First-principles data

At the PBE0-D4//rev-vdW-DF2 level, solid Pt(cod)(Me)Br (molecular solid, space group P212121, 4 formula units in the primitive cell) (remark: the same calculation in rev-vdW-DF2 missed its lab check on differences between like compounds) shows a static sublimation energy without vibrational contributions of 107.5 kJ mol⁻¹, a ΔH_sub(298 K) of 104.0 kJ mol⁻¹ and a dispersion component (D4) of the static energy of sublimation of 97.0 kJ mol⁻¹.
According to RPBE, Cl diffusion along the coincidence interface of Mo(110) with N-terminated wurtzite AlN(000-1) (6:5 lattice match, 19.5° rotation, strains of 1.4% and -0.6% in AlN) (remark: the same calculation in r2SCAN missed its lab check; an idealized interface) has a ΔE for moving the solute from its most stable bulk Mo site to the segregation site (negative = downhill) of -2.62 eV.